Simulation summary

tetragonal Ba3Mg2Zn [P4/mmm, #123], substitutional gallium impurity at the zinc site, site fraction 1/4 / rev-vdW-DF2 (remark: doubtful: it includes the strain energy of another functional's geometry) / substitution energy: -0.42 eV
cubic Sc2Ir [Fd-3m, #227], substitutional titanium impurity at the scandium site (6-fold site), site fraction 1/16 / DFT (LDA) (remark: doubtful: it includes the strain energy of another functional's geometry) / substitution energy: -0.16 eV
PdCoO2 delafossite, substitutional lutetium impurity at the palladium site, site fraction 1/7 / r2SCAN+SOC / substitution energy: -4.08 eV
triclinic Ge7S3SeTe3 [P1, #1], substitutional carbon impurity at the germanium site (site 3 of 7), site fraction 1/14 / optB86b-vdW (remark: doubtful: it includes the strain energy of another functional's geometry) / substitution energy: 3.94 eV
Pd3Cu3In2 [Pmmm], Sn substituting for In, 1 in 8 / DFT (r2SCAN) / substitution energy: 0.30 eV
tetragonal TaPt12In3 [P4/mmm, #123], substitutional zinc impurity at the indium site (site 1 of 2), site fraction 1/6 / r2SCAN+SOC (remark: doubtful: it includes the strain energy of another functional's geometry) / substitution energy: 0.37 eV
Sc5In2AlN8 [C222], C substituting for N (next to 1 Al, 1 In and 4 Sc), 1 in 16 / hybrid DFT (HSE06) (remark: doubtful: it includes the strain energy of another functional's geometry) / substitution energy: 4.19 eV
In3GaSe2S2 [Pm], P substituting for S (site 1 of 4), 1 in 8 / SevenNet-l3i5 (machine-learned potential) (remark: doubtful: it includes the strain energy of another functional's geometry) / substitution energy: 1.51 eV